HSE06 on r2SCAN geometries predicts that heavily doped BP (F-43m) with 1.56% substitution of B by Ge ([Ge] = 6.7×10²⁰ cm⁻³) (non-SOC calculation, ordered array of neutral impurities, host at its undoped r2SCAN lattice constants) (remark: this method missed its lab check) has a calculated carrier-induced bandgap shift at matched electron density (undoped host, uniform neutralising background) of -0.021 eV, an electron effective mass from the plasma frequency (undoped host in jellium, same n) of 0.368 m₀ and an unscreened ħω_p (undoped host, same electron count, jellium background) of 1.58 eV.
DFT (r2SCAN) predicts that diffusion of the interstitial F along the (211) twin boundary in θ-CuAl2 (remark: not checked against measurements) has a ΔE_seg (reference: same defect in bulk CuAl₂, negative = segregation favored) of -0.47 eV.
r2SCAN+rVV10 gives ruthenium at an interstitial site in Ge4 S3 Se1 in P1̄ (alloy with ordered site occupancies) a distance between Ru and its nearest neighbor Ge in the +2 charge state of 2.33 Å, a distance between Ru and its nearest neighbor Ge in the +1 charge state of 2.38 Å, a distance between Ru and its nearest neighbor S in the 0 charge state of 2.37 Å, a distance between Ru and its nearest neighbor S in the -1 charge state of 2.34 Å and a distance between Ru and its nearest neighbor S in the -2 charge state of 2.32 Å.
hybrid DFT (HSE06) predicts that the manganese–arsenic complex (Mn_Ga–As_N) in hexagonal GaN (net charge +1, electron spin 3/2, roughly Cs local symmetry) has a net unpaired spin on all arsenic atoms combined of -0.20 electrons, a net unpaired spin on all gallium atoms combined of 0.07 electrons, a net unpaired spin on all manganese atoms combined of 3.24 electrons and a net unpaired spin on all nitrogen atoms combined of -0.11 electrons.
r2SCAN+rVV10 predicts that one NH3 molecule in amorphous GeS2 (at one cell's bottleneck, centred 2.23 Å from the nearest atom of the undisturbed glass, closest contact N to Ge 2.23 Å, at the transition state) (remark: a learned potential made the glass; a lower path may be missing) has a Bader charge q_mol of the molecule of 0.10 e, a length of the molecule's longest bond of 1.029 Å, a maximum atomic displacement of the glass of 0.77 Å and a strain energy of the glass network of 0.94 eV.
r2SCAN+rVV10//rev-vdW-DF2 predicts that the conversion of adsorbed CH₃OH to adsorbed CH₂OH plus adsorbed hydrogen on Ru(0001) covered beforehand by 1.3 DMPD per nm² (1.59 nm² cell, dmpd: 2,4-dimethylpentadienyl) (remark: the same calculation in rev-vdW-DF2 missed its lab check on clean surfaces' barriers) has an ETS − EIS, with the adsorbed reactant as initial state of 0.68 eV and an Ea of the reverse step, with the products adsorbed apart as the reference of 0.88 eV.
DFT (r2SCAN) gives the zirconium–oxygen complex (Zr_Al–O_N) in 2H-AlN (q = -2) (remark: such values missed their lab check, which had only other elements) an initial-state shift in Al 2p core-electron binding energy (ΔCEBE) from its perfect-crystal value, for a single atom 3.2 Å from the defect center of -0.94 eV and an initial-state shift in Al 2p core-electron binding energy (ΔCEBE) from its perfect-crystal value, for a single atom 4.7 Å from the defect center of -1.21 eV.
hybrid DFT (HSE06) gives self-trapped holes (a peroxide at charge +2) in amorphous Ga-Zn oxide (Ga:Zn = 2:1) (Fermi level at the conduction band minimum, against the perfect film) (remark: a learned potential made the glass; not checked against measurements, and a related check on crystals missed) a σ of E_f over sites at EF = VBM, q = +2 of 0.32 eV.
PBEsol on r2SCAN geometries predicts that tungsten incorporated on the molybdenum sublattice in Mo1 P1 in P6̄m2 (remark: not checked against measurements) has a heat of solution of tungsten (references: bulk W and bulk Mo) of 0.50 eV.
r2SCAN+rVV10 gives an MFM capacitor at V = 0 (film: Pca21 Hf₀.₅Zr₀.₅O₂ (001), both electrodes: Mo (110)) (8 cation layers thick, ordered cation sublattice, bcc Mo matched to the film's in-plane cell, single-domain model with abrupt interfaces, polarization taken relative to cubic fluorite, polarization pointing upward, one added O between cation layers 4 and 5 from the bottom, 1 O per 79 Å², neutral supercell, layer indices from the interface at the tail of P) (remark: not checked against measurements) a mean net Bader charge on the cations of cation layer 1 of 2.44 e, a mean net Bader charge on the cations of cation layer 2 of 2.67 e, a mean net Bader charge on the cations of cation layer 3 of 2.67 e, a mean net Bader charge on the cations of cation layer 4 of 2.67 e, a mean net Bader charge on the cations of cation layer 5 of 2.67 e and a mean net Bader charge on the cations of cation layer 6 of 2.67 e.
r2SCAN molecular dynamics gives one impact of a neutral 25 eV H atom on CH₃-functionalized amorphous SiO₂ (4.1 Si-CH₃ per nm²) (incident along the normal, aimed at a point 0.1 Å from the highest Si atom, on a line that passes 1.28 Å from H 1.7 Å above the top and 1.40 Å from C 0.8 Å above the top, slab at 0 K, at the moment of the greatest force on the projectile) (remark: the pseudopotentials make the closest collision's repulsion too low; one trajectory, not a mean; a learned potential made the glass) an instantaneous distance of the projectile from the nearest silicon atom of 0.71 Å, a depth z of the projectile (z = 0 at the topmost host atom, z > 0 below) of -0.25 Å and a projectile kinetic energy Ek of 0.82 eV.
hybrid DFT (HSE06) predicts that N replacing O near the interface of an amorphous HfO₂ layer on amorphous InGa₃Zn₂O₈ (site with 1 Ga, 1 Hf and 1 Zn neighbors in amorphous InGa₃Zn₂O₈, 0.6 Å away from interface 1) (remark: one site in one model) has a net spin magnetic moment in charge state +5 of 0.00 Bohr magnetons, a closest-neighbor bond length of the N atom, to O, charge state +5 of 1.211 Å and a Q(N) from IAO analysis, charge state +5 of 0.26 e.